First-principles data

Hf3TaRu2 [P4/mmm] by r²SCAN -> density of states within about 0.4 eV of the Fermi level 0.585 states/eV per atom
monoclinic Ta2InSe2S2 [Cm, No. 8], Va_Se⁰, 35 atoms per supercell by r²SCAN -> density of states within about 0.4 eV of the Fermi level 0.408 states/eV per atom